Calculated properties

CsCaBr3 (#63) | DFT (PBEsol) | volume 34.7 Å³/atom
TaRu, (010) film, ~10 Å thick | WC | work function 4.25 eV